First-principles data

Calculations on Zn5In2Te6Se2 (#8) with PET-OMAD-S+D3(BJ) (machine-learned potential) yield a polycrystalline shear wave velocity of 1.852 km s⁻¹ and a θD from the mean sound velocity of 204.0 K. With SevenNet-l3i5 (machine-learned potential), we obtain for Fe2Si8As3P5 (#1) a polycrystalline shear wave velocity of 3.257 km s⁻¹ and a θD from the mean sound velocity of 423.5 K.